DFT results

| Compound | System | Method | Remark | Result |
|---|---|---|---|---|
| benzaldehyde adsorbed on amorphous SiO2 with 4.1 F per nm² | coverage 0.69 per nm², intact | rev-vdW-DF2//r2SCAN+rVV10 | not checked against measurements; one small patch, and a learned potential made the glass; the surface is metastable, as it has a lower form | adsorption energy, defined as E(adsorbate/surface) − E(surface) − E(free adsorbate) -0.67 eV |
| atomic F adsorbed on hydroxylated α-Al2O3(0001), with 15.3 bridging OH per nm² | coverage 0.73 per nm² | HSE06-D3//r2SCAN+rVV10 | not checked against measurements; at best metastable, as a reacted form is lower in r2SCAN+rVV10 | adsorption energy, defined as E(adsorbate/surface) − E(surface) − E(free adsorbate) -1.02 eV; adsorption energy per half F2 molecule consumed, free F2 as reference -0.25 eV |
| Ni(CO)4 adsorbed on the (111) face of NiSi terminated by both nickel and silicon and already bearing 2.6 silicon adatoms per square nanometer | 1.16 nm² of surface per periodic cell | optB88-vdW//rev-vdW-DF2 | the same calculation in rev-vdW-DF2 missed its lab check on clean surfaces | energy of adsorption (negative = exothermic) -0.52 eV |
| Cu(hfac)(vtms) adsorbed on Al-terminated θ-CuAl2(001) precovered with 5.5 CH3 per nm² | 1.83 nm² cell, hfac: hexafluoroacetylacetonate, vtms: vinyltrimethylsilane, SiC5H12 | RPBE//rev-vdW-DF2 | the same calculation in rev-vdW-DF2 missed its lab check on clean surfaces; the surface itself rearranges; the layer rearranges into a higher form than its reference, and a lower one may exist; it may split as it lands | energy of adsorption (negative = exothermic) 1.43 eV; shift in adsorption energy vs. the clean surface (positive if weaker) 2.67 eV |
| WF6 adsorbate on a bare α-MoO3(010) slab | adsorbed without dissociation, 0.77/nm² | RPBE-D3//r2SCAN+rVV10 | not checked against measurements | adsorption energy, defined as E(adsorbate/surface) − E(surface) − E(free adsorbate) -0.29 eV |
| atomic Cl on bare a-HfO2 | adsorbate loading of 0.84 per nm² | RPBE-D3//r2SCAN+rVV10 | not checked against measurements; one small patch, and a learned potential made the glass | adsorption energy, defined as E(adsorbate/surface) − E(surface) − E(free adsorbate) -1.52 eV; adsorption energy per half Cl2 molecule consumed, free Cl2 as reference -0.22 eV |
| EtOH adsorbed on hydroxylated bixbyite In2O3(111), with 3.4 bridging OH per nm² | adsorbed without dissociation, 0.56/nm² | RPBE-D3//r2SCAN+rVV10 | not checked against measurements | adsorption energy, defined as E(adsorbate/surface) − E(surface) − E(free adsorbate) -0.99 eV |
| hexafluorobutadiene adsorbed on bare Si(100), with buckled dimers (p(2×2)) | adsorbed without dissociation, 0.85/nm² | HSE06-D3//r2SCAN+rVV10 | the same calculation in r2SCAN+rVV10 missed its lab check | adsorption energy, defined as E(adsorbate/surface) − E(surface) − E(free adsorbate) -3.12 eV |
| Al(hfac)(CH3)2 adsorbed on Rh(211) | hfac: hexafluoroacetylacetonate | rev-vdW-DF2 | this method missed its lab check; some starts fell apart, so it may be short-lived | energy of adsorption (negative = exothermic) -2.69 eV; formation energy w.r.t. Al(s) + CH4(g) + H2O(g) + HF(g) + H2(g) 6.47 eV |
| atomic Cl adsorbed on Al/Ni-terminated NiAl(110) precovered with 6.4 CH per nm² | 0.94 nm² of surface per periodic cell | r2SCAN+rVV10//rev-vdW-DF2 | the same calculation in rev-vdW-DF2 missed its lab check on clean surfaces; the surface itself rearranges; the layer has a lower arrangement that the search missed | energy of adsorption (negative = exothermic) -3.27 eV; shift in adsorption energy vs. the clean surface (positive if weaker) 0.19 eV |
| atomic Cl adsorbed on a free sheet of graphene | adsorbate loading of 0.77 per nm² | r2SCAN+rVV10 | not checked against measurements | adsorption energy, defined as E(adsorbate/surface) − E(surface) − E(free adsorbate) -0.84 eV; adsorption energy per half Cl2 molecule consumed, free Cl2 as reference 0.47 eV |
| O2 adsorbed on bare MgO(100) | coverage 0.71 per nm², intact | HSE06-D3//r2SCAN+rVV10 | not checked against measurements | adsorption energy, defined as E(adsorbate/surface) − E(surface) − E(free adsorbate) -0.13 eV |
| O2 adsorbed on the (111) face of iridium with an existing adlayer of 1.9 acac/nm² | 1.61 nm² cell, acac: acetylacetonate | RPBE//rev-vdW-DF2 | the same calculation in rev-vdW-DF2 missed its lab check on clean surfaces; an adsorbed state may be short-lived | energy of adsorption (negative = exothermic) -0.90 eV |
| Co(CO)3(NO) on the bare p(2×2)-reconstructed Ge(100) surface with buckled dimers | adsorbed without dissociation, 0.78/nm² | r2SCAN+rVV10 | this method missed its lab check | adsorption energy, defined as E(adsorbate/surface) − E(surface) − E(free adsorbate) -1.09 eV |
| CO/GaN(10-10), clean surface | adsorbed without dissociation, 1.01/nm² | ωB97M-V//r2SCAN+rVV10 | not checked against measurements | adsorption energy, defined as E(adsorbate/surface) − E(surface) − E(free adsorbate) -0.25 eV |
| C(CHCH2)CHCHCHCHCH ring adsorbed on Mo(111) | - | rev-vdW-DF2 | this method missed its lab check | energy of adsorption (negative = exothermic) -3.16 eV; reaction energy of formation from gaseous CH4 and gaseous H2 5.74 eV |